Relaxed structures from a DFT study of Y on Au's site at the 1/2⟨110⟩ 60° dislocation in Au (Fm-3m)

They can include metastable forms and reference structures, such as a clean host or a free molecule. Learned potentials proposed many of the starting structures, and made any amorphous part.

The defect in the dipole's cell (Au629Y), relaxed in PBEsol with the first 423 atoms held:
630
Lattice="43.9403 0 -0.7218 1.2405 28.2963 0.7132 0 0 8.6613" pbc="T T T"
Au 20.598 1.246 -0.286
Au 22.343 3.484 -0.265
Au 42.462 10.467 -0.264
Au 44.093 12.923 -0.321
Au 29.203 5.614 -0.243
Au 34.266 5.583 -0.192
Au 24.117 5.735 -0.234
Au 30.933 7.942 -0.177
Au 25.957 8.037 -0.189
Au 40.888 8.031 -0.162
Au 37.557 10.347 -0.157
Au 39.202 12.779 -0.186
Au 41.219 1.049 -0.068
Au 39.33 5.637 -0.109
Au 35.922 7.942 -0.146
Au 32.637 10.303 -0.128
Au 27.719 10.375 -0.126
Au 42.842 3.41 -0.025
Au 24.541 12.894 -0.036
Au 21.354 15.452 0.074
Au 19.93 20.302 0.224
Au 3.418 10.666 0.269
Au 1.867 8.208 0.388
Au 1.799 15.387 0.369
Au 20.11 27.293 0.397
Au 0.494 5.775 0.713
Au 44.384 24.811 0.692
Au 2.457 1.239 0.805
Au 4.097 3.591 0.917
Au 7.662 1.351 1.085
Au 18.012 1.334 1.193
Au 12.848 1.4 1.218
Au 19.751 3.582 1.217
Au 31.735 5.588 1.218
Au 26.666 5.664 1.198
Au 21.545 5.822 1.233
Au 5.761 5.899 1.224
Au 43.357 8.107 1.224
Au 40.011 10.398 1.245
Au 41.647 12.837 1.196
Au 43.294 15.285 1.17
Au 9.334 3.659 1.262
Au 14.542 3.7 1.284
Au 36.798 5.597 1.295
Au 16.305 5.97 1.303
Au 33.429 7.931 1.283
Au 28.44 7.978 1.257
Au 38.409 7.977 1.301
Au 23.492 8.119 1.263
Au 18.646 8.322 1.307
Au 30.175 10.324 1.317
Au 35.1 10.313 1.308
Au 25.274 10.454 1.323
Au 43.805 1.14 1.448
Au 40.27 3.332 1.357
Au 41.872 5.698 1.374
Au 11.007 5.981 1.366
Au 9.122 8.33 1.445
Au 13.89 8.419 1.369
Au 20.42 10.669 1.357
Au 15.572 10.831 1.417
Au 22.11 13.006 1.426
Au 10.721 10.801 1.496
Au 12.356 13.234 1.533
Au 17.24 13.196 1.471
Au 18.917 15.545 1.533
Au 4.005 22.616 1.545
Au 2.067 27.171 1.468
Au 5.866 10.718 1.619
Au 7.485 13.149 1.627
Au 9.132 15.587 1.625
Au 14.023 15.634 1.564
Au 20.619 17.889 1.6
Au 10.79 18.008 1.618
Au 15.715 18.008 1.606
Au 7.477 20.34 1.625
Au 12.456 20.394 1.639
Au 9.081 22.722 1.625
Au 5.604 24.982 1.56
Au 7.237 27.334 1.633
Au 4.296 8.295 1.67
Au 4.246 15.476 1.737
Au 5.88 17.917 1.686
Au 2.531 20.204 1.712
Au 17.445 20.357 1.665
Au 14.144 22.739 1.703
Au 19.211 22.674 1.725
Au 10.732 25.063 1.705
Au 0.971 10.565 1.813
Au 2.598 13.026 1.765
Au 0.98 17.745 1.847
Au 20.953 24.951 1.775
Au 15.841 25.058 1.786
Au 12.407 27.382 1.825
Au 17.54 27.356 1.858
Au 43.414 27.073 2.108
Au 1.488 3.501 2.22
Au 3.093 5.848 2.314
Au 5.052 1.319 2.366
Au 20.598 1.246 2.601
Au 10.262 1.38 2.627
Au 22.343 3.484 2.622
Au 6.723 3.623 2.591
Au 29.203 5.614 2.644
Au 42.462 10.467 2.623
Au 44.093 12.923 2.566
Au 44.024 20.101 2.555
Au 15.429 1.388 2.66
Au 11.938 3.695 2.737
Au 17.148 3.66 2.698
Au 34.266 5.583 2.695
Au 24.117 5.735 2.653
Au 18.942 5.908 2.709
Au 30.933 7.942 2.711
Au 35.922 7.942 2.741
Au 25.957 8.037 2.698
Au 40.888 8.031 2.725
Au 21.054 8.219 2.725
Au 37.557 10.347 2.73
Au 39.202 12.779 2.701
Au 41.219 1.049 2.819
Au 39.33 5.637 2.779
Au 8.383 5.939 2.796
Au 13.651 5.997 2.784
Au 11.514 8.386 2.846
Au 16.263 8.397 2.781
Au 32.637 10.303 2.759
Au 27.719 10.375 2.761
Au 22.843 10.556 2.78
Au 17.998 10.77 2.828
Au 42.842 3.41 2.863
Au 13.146 10.839 2.897
Au 24.541 12.894 2.851
Au 19.678 13.114 2.891
Au 14.798 13.238 2.943
Au 1.439 22.538 2.922
Au 3.031 24.902 2.941
Au 6.713 8.3 2.967
Au 8.297 10.752 2.992
Au 9.92 13.196 3.019
Au 21.354 15.452 2.961
Au 11.576 15.624 3.033
Au 16.472 15.608 2.99
Au 18.173 17.963 3.049
Au 6.548 22.679 3.028
Au 4.653 27.264 2.984
Au 5.044 13.1 3.134
Au 6.69 15.538 3.118
Au 8.333 17.971 3.086
Au 13.252 18.023 3.052
Au 4.998 20.283 3.091
Au 19.93 20.302 3.111
Au 9.963 20.378 3.069
Au 14.952 20.387 3.098
Au 11.613 22.74 3.112
Au 8.168 25.039 3.072
Au 3.418 10.666 3.156
Au 3.428 17.845 3.199
Au 16.676 22.719 3.165
Au 18.393 25.019 3.232
Au 13.289 25.069 3.204
Au 9.827 27.364 3.191
Au 1.867 8.208 3.275
Au 1.799 15.387 3.256
Au 20.11 27.293 3.284
Au 14.975 27.384 3.3
Au 0.494 5.775 3.6
Au 44.384 24.811 3.579
Au 2.457 1.239 3.692
Au 4.097 3.591 3.804
Au 7.662 1.351 3.972
Au 18.012 1.334 4.08
Au 12.848 1.4 4.105
Au 19.751 3.582 4.104
Au 9.334 3.659 4.149
Au 31.735 5.588 4.105
Au 26.666 5.664 4.085
Au 21.545 5.822 4.12
Au 5.761 5.899 4.111
Au 28.44 7.978 4.144
Au 43.357 8.107 4.111
Au 40.011 10.398 4.132
Au 41.647 12.837 4.083
Au 43.294 15.285 4.057
Au 40.27 3.332 4.244
Au 14.542 3.7 4.171
Au 36.798 5.597 4.182
Au 16.305 5.97 4.191
Au 33.429 7.931 4.17
Au 38.409 7.977 4.188
Au 23.492 8.119 4.15
Au 18.646 8.322 4.194
Au 30.175 10.324 4.204
Au 35.1 10.313 4.195
Au 25.274 10.454 4.21
Au 20.42 10.669 4.245
Au 43.805 1.14 4.335
Au 41.872 5.698 4.261
Au 11.007 5.981 4.253
Au 9.122 8.33 4.332
Au 13.89 8.419 4.257
Au 15.572 10.831 4.304
Au 22.11 13.006 4.313
Au 10.721 10.801 4.383
Au 12.356 13.234 4.42
Au 17.24 13.196 4.358
Au 18.917 15.545 4.42
Au 4.005 22.616 4.433
Au 5.604 24.982 4.447
Au 2.067 27.171 4.355
Au 5.866 10.718 4.506
Au 7.485 13.149 4.514
Au 9.132 15.587 4.512
Au 14.023 15.634 4.451
Au 20.619 17.889 4.487
Au 10.79 18.008 4.505
Au 15.715 18.008 4.493
Au 7.477 20.34 4.512
Au 12.456 20.394 4.526
Au 9.081 22.722 4.512
Au 7.237 27.334 4.52
Au 4.296 8.295 4.557
Au 4.246 15.476 4.624
Au 5.88 17.917 4.573
Au 2.531 20.204 4.599
Au 17.445 20.357 4.552
Au 14.144 22.739 4.59
Au 19.211 22.674 4.612
Au 10.732 25.063 4.592
Au 0.971 10.565 4.7
Au 2.598 13.026 4.652
Au 0.98 17.745 4.734
Au 20.953 24.951 4.662
Au 15.841 25.058 4.673
Au 12.407 27.382 4.712
Au 17.54 27.356 4.746
Au 43.414 27.073 4.996
Au 1.488 3.501 5.107
Au 3.093 5.848 5.201
Au 5.052 1.319 5.253
Au 44.024 20.101 5.442
Au 20.598 1.246 5.488
Au 10.262 1.38 5.514
Au 15.429 1.388 5.547
Au 22.343 3.484 5.51
Au 6.723 3.623 5.478
Au 29.203 5.614 5.531
Au 24.117 5.735 5.54
Au 42.462 10.467 5.51
Au 44.093 12.923 5.453
Au 11.938 3.695 5.624
Au 17.148 3.66 5.586
Au 34.266 5.583 5.582
Au 18.942 5.908 5.596
Au 30.933 7.942 5.598
Au 35.922 7.942 5.628
Au 25.957 8.037 5.586
Au 40.888 8.031 5.612
Au 21.054 8.219 5.612
Au 32.637 10.303 5.647
Au 37.557 10.347 5.617
Au 27.719 10.375 5.648
Au 39.202 12.779 5.588
Au 41.219 1.049 5.706
Au 39.33 5.637 5.666
Au 8.383 5.94 5.683
Au 13.651 5.997 5.671
Au 11.514 8.386 5.733
Au 16.263 8.397 5.668
Au 22.843 10.556 5.667
Au 17.998 10.77 5.715
Au 24.541 12.894 5.738
Au 42.842 3.41 5.75
Au 13.145 10.839 5.784
Au 19.678 13.114 5.778
Au 14.798 13.238 5.83
Au 21.354 15.452 5.848
Au 1.439 22.538 5.809
Au 3.031 24.902 5.828
Au 6.713 8.3 5.855
Au 8.297 10.752 5.879
Au 9.92 13.196 5.906
Au 11.576 15.624 5.92
Au 16.472 15.608 5.877
Au 13.252 18.023 5.939
Au 18.173 17.963 5.936
Au 6.548 22.679 5.916
Au 4.653 27.264 5.871
Au 3.418 10.666 6.043
Au 5.044 13.1 6.021
Au 6.69 15.538 6.005
Au 8.333 17.971 5.973
Au 4.998 20.283 5.978
Au 19.93 20.302 5.998
Au 9.963 20.378 5.956
Au 14.952 20.387 5.985
Au 11.613 22.74 5.999
Au 8.168 25.039 5.959
Au 1.799 15.387 6.143
Au 3.428 17.845 6.086
Au 16.676 22.719 6.052
Au 18.393 25.019 6.119
Au 13.289 25.069 6.091
Au 9.827 27.364 6.078
Au 1.867 8.208 6.162
Au 20.11 27.293 6.171
Au 14.975 27.384 6.187
Au 0.494 5.775 6.487
Au 44.384 24.811 6.466
Au 2.457 1.239 6.579
Au 4.097 3.591 6.692
Au 7.662 1.351 6.859
Au 43.294 15.285 6.944
Au 18.012 1.334 6.968
Au 12.848 1.4 6.992
Au 19.751 3.582 6.991
Au 9.334 3.659 7.037
Au 31.735 5.588 6.992
Au 26.666 5.664 6.973
Au 21.545 5.822 7.007
Au 5.761 5.899 6.998
Au 28.44 7.978 7.031
Au 23.492 8.119 7.038
Au 43.357 8.107 6.999
Au 40.011 10.398 7.019
Au 41.647 12.837 6.971
Au 40.27 3.332 7.131
Au 14.542 3.7 7.058
Au 36.798 5.597 7.069
Au 41.872 5.698 7.149
Au 11.007 5.981 7.14
Au 16.305 5.97 7.078
Au 33.429 7.931 7.057
Au 38.409 7.977 7.075
Au 18.646 8.322 7.081
Au 13.89 8.419 7.144
Au 30.175 10.324 7.091
Au 35.1 10.313 7.083
Au 25.274 10.454 7.098
Au 20.42 10.669 7.131
Au 43.805 1.14 7.223
Au 9.122 8.33 7.219
Au 15.572 10.831 7.191
Au 22.11 13.006 7.2
Au 17.24 13.196 7.245
Au 2.067 27.171 7.242
Au 10.721 10.801 7.27
Au 12.356 13.234 7.307
Au 18.917 15.545 7.307
Au 14.023 15.634 7.338
Au 4.005 22.616 7.32
Au 5.604 24.982 7.334
Au 4.296 8.295 7.444
Au 5.866 10.718 7.393
Au 7.485 13.149 7.402
Au 9.132 15.587 7.399
Au 20.619 17.889 7.374
Au 10.79 18.008 7.392
Au 15.715 18.008 7.38
Au 7.477 20.34 7.399
Au 12.456 20.394 7.413
Au 17.445 20.357 7.439
Au 9.081 22.722 7.399
Au 7.237 27.334 7.407
Au 2.598 13.026 7.539
Au 4.246 15.476 7.511
Au 5.88 17.917 7.461
Au 2.531 20.204 7.486
Au 14.144 22.739 7.477
Au 19.211 22.674 7.499
Au 20.953 24.951 7.549
Au 10.732 25.063 7.479
Au 0.971 10.565 7.586
Au 0.98 17.745 7.621
Au 15.841 25.058 7.56
Au 12.407 27.382 7.599
Au 17.54 27.356 7.633
Au 43.414 27.073 7.883
Au 1.488 3.502 7.994
Au 5.052 1.319 8.14
Au 3.093 5.848 8.088
Au 44.024 20.101 8.33
Au 10.262 1.38 8.401
Au 15.429 1.388 8.434
Au 6.723 3.623 8.365
Au 11.938 3.695 8.511
Au 17.148 3.66 8.472
Au 18.942 5.908 8.483
Au 21.054 8.219 8.499
Au 8.383 5.939 8.569
Au 13.651 5.997 8.558
Au 11.514 8.386 8.62
Au 16.263 8.397 8.555
Au 22.843 10.556 8.554
Au 17.998 10.77 8.602
Au 6.713 8.3 8.741
Au 13.146 10.839 8.671
Au 19.678 13.114 8.665
Au 14.798 13.238 8.717
Au 1.439 22.538 8.695
Au 3.031 24.902 8.715
Au 8.297 10.752 8.766
Au 9.92 13.196 8.793
Au 11.576 15.624 8.807
Au 16.472 15.608 8.764
Au 13.252 18.023 8.826
Au 18.173 17.963 8.823
Au 9.963 20.378 8.843
Au 6.548 22.679 8.802
Au 8.168 25.039 8.846
Au 4.653 27.264 8.757
Au 5.044 13.1 8.908
Au 6.69 15.538 8.892
Au 8.333 17.971 8.86
Au 4.998 20.283 8.865
Au 14.952 20.387 8.872
Au 11.613 22.74 8.886
Au 16.676 22.719 8.939
Au 3.428 17.845 8.973
Au 18.393 25.019 9.006
Au 13.289 25.069 8.977
Au 9.827 27.364 8.965
Au 14.975 27.384 9.074
Au 30.903 0.947 -0.372
Au 25.758 1.057 -0.355
Au 36.062 0.975 -0.269
Au 27.484 3.321 -0.308
Au 32.59 3.256 -0.28
Au 37.712 3.289 -0.154
Au 40.85 15.213 -0.201
Au 42.476 17.646 -0.22
Au 29.415 12.724 -0.065
Au 34.321 12.689 -0.104
Au 35.981 15.122 -0.09
Au 37.601 17.571 -0.064
Au 31.092 15.071 -0.016
Au 26.213 15.238 0.035
Au 32.762 17.434 0.027
Au 39.189 20.018 -0.037
Au 27.904 17.591 0.096
Au 23.056 17.789 0.144
Au 34.368 19.943 0.081
Au 29.695 19.978 0.141
Au 37.529 22.389 0.132
Au 24.847 20.126 0.199
Y 32.208 22.253 0.155
Au 26.888 22.442 0.222
Au 33.954 24.643 0.191
Au 28.702 24.694 0.234
Au 21.752 22.603 0.272
Au 39.164 24.706 0.335
Au 23.52 24.865 0.305
Au 30.441 26.956 0.273
Au 35.638 26.968 0.301
Au 25.266 27.107 0.329
Au 40.82 27.007 0.548
Au 42.776 22.47 0.577
Au 33.47 0.939 1.101
Au 28.333 0.989 1.068
Au 23.179 1.148 1.119
Au 30.04 3.275 1.14
Au 35.143 3.26 1.216
Au 24.917 3.395 1.15
Au 38.634 0.99 1.285
Au 36.764 12.733 1.305
Au 38.413 15.17 1.303
Au 40.031 17.598 1.312
Au 41.601 20.022 1.269
Au 31.866 12.682 1.363
Au 26.972 12.797 1.392
Au 33.545 15.059 1.394
Au 35.183 17.514 1.429
Au 28.644 15.14 1.453
Au 23.785 15.342 1.5
Au 30.319 17.472 1.505
Au 36.778 19.995 1.476
Au 25.481 17.683 1.567
Au 32.023 19.782 1.61
Au 27.269 20.031 1.61
Au 29.496 22.385 1.647
Au 34.92 22.352 1.574
Au 22.399 20.219 1.659
Au 40.129 22.423 1.699
Au 24.304 22.52 1.693
Au 31.305 24.642 1.662
Au 36.559 24.676 1.669
Au 26.102 24.772 1.713
Au 33.024 26.925 1.711
Au 27.85 27.02 1.736
Au 38.211 26.979 1.842
Au 22.684 27.204 1.81
Au 41.775 24.734 1.988
Au 30.901 0.942 2.515
Au 25.755 1.06 2.529
Au 36.036 0.952 2.619
Au 27.48 3.33 2.574
Au 32.59 3.254 2.607
Au 37.704 3.279 2.735
Au 40.85 15.214 2.686
Au 42.474 17.646 2.667
Au 29.413 12.723 2.822
Au 34.322 12.682 2.779
Au 35.982 15.12 2.798
Au 37.604 17.572 2.822
Au 39.185 20.019 2.848
Au 31.089 15.066 2.871
Au 26.214 15.236 2.922
Au 32.772 17.394 2.932
Au 27.9 17.579 2.983
Au 23.054 17.788 3.031
Au 29.639 19.937 3.038
Au 34.403 19.928 2.97
Au 37.531 22.389 3.029
Au 24.844 20.124 3.084
Au 32.154 22.302 3.056
Au 26.864 22.437 3.112
Au 33.9 24.598 3.072
Au 28.683 24.7 3.126
Au 21.745 22.602 3.156
Au 39.156 24.705 3.225
Au 23.517 24.863 3.191
Au 35.589 26.925 3.189
Au 30.42 26.975 3.172
Au 25.262 27.107 3.214
Au 40.815 27.006 3.436
Au 42.783 22.47 3.462
Au 33.46 0.931 3.987
Au 28.318 1.015 3.954
Au 23.179 1.148 4.007
Au 30.041 3.274 4.026
Au 24.918 3.395 4.039
Au 35.141 3.256 4.103
Au 38.627 0.984 4.17
Au 36.765 12.729 4.192
Au 38.413 15.171 4.19
Au 40.03 17.6 4.2
Au 41.599 20.022 4.154
Au 31.865 12.68 4.25
Au 26.973 12.797 4.279
Au 33.553 15.03 4.286
Au 28.646 15.142 4.342
Au 35.192 17.516 4.317
Au 23.784 15.342 4.387
Au 30.327 17.483 4.393
Au 32.025 19.855 4.441
Au 36.787 20 4.371
Au 25.479 17.681 4.455
Au 27.253 20.03 4.505
Au 22.398 20.218 4.547
Au 34.866 22.337 4.45
Au 29.474 22.372 4.514
Au 31.278 24.633 4.539
Au 40.142 22.423 4.585
Au 24.284 22.518 4.58
Au 36.52 24.653 4.556
Au 26.09 24.773 4.601
Au 33.008 26.906 4.598
Au 27.838 27.03 4.623
Au 38.192 26.965 4.727
Au 22.682 27.204 4.697
Au 41.778 24.735 4.874
Au 30.9 0.944 5.401
Au 25.755 1.058 5.421
Au 36.035 0.95 5.503
Au 27.481 3.326 5.471
Au 32.588 3.255 5.493
Au 37.703 3.279 5.618
Au 40.85 15.213 5.573
Au 42.474 17.646 5.554
Au 29.413 12.723 5.71
Au 34.323 12.678 5.676
Au 35.983 15.119 5.683
Au 37.605 17.574 5.712
Au 39.19 20.021 5.739
Au 31.089 15.069 5.759
Au 26.214 15.236 5.81
Au 32.77 17.412 5.782
Au 27.901 17.579 5.871
Au 23.055 17.788 5.919
Au 29.639 19.937 5.915
Au 34.405 19.929 5.85
Au 32.141 22.298 5.911
Au 37.53 22.387 5.898
Au 24.845 20.126 5.975
Au 26.857 22.439 5.989
Au 21.746 22.602 6.049
Au 33.892 24.593 5.969
Au 28.681 24.706 6
Au 30.417 26.985 6.032
Au 39.159 24.703 6.107
Au 23.517 24.864 6.081
Au 35.586 26.922 6.075
Au 25.262 27.107 6.104
Au 40.819 27.005 6.321
Au 42.777 22.471 6.351
Au 28.333 0.988 6.846
Au 33.464 0.94 6.872
Au 23.18 1.148 6.894
Au 30.039 3.275 6.914
Au 24.918 3.394 6.926
Au 35.142 3.259 6.988
Au 41.602 20.021 7.044
Au 38.636 0.989 7.055
Au 31.866 12.682 7.138
Au 36.765 12.733 7.079
Au 38.413 15.172 7.078
Au 40.032 17.599 7.088
Au 26.973 12.796 7.167
Au 28.644 15.139 7.23
Au 33.544 15.061 7.17
Au 35.183 17.512 7.203
Au 23.785 15.342 7.274
Au 30.319 17.473 7.282
Au 25.482 17.684 7.342
Au 32.03 19.795 7.274
Au 36.78 19.997 7.264
Au 34.909 22.348 7.328
Au 27.27 20.036 7.4
Au 22.399 20.219 7.434
Au 29.487 22.393 7.379
Au 31.301 24.65 7.412
Au 36.557 24.671 7.441
Au 40.13 22.422 7.471
Au 24.304 22.521 7.47
Au 26.102 24.773 7.49
Au 33.019 26.926 7.486
Au 27.85 27.02 7.515
Au 38.216 26.976 7.61
Au 22.684 27.204 7.584
Au 41.778 24.733 7.762
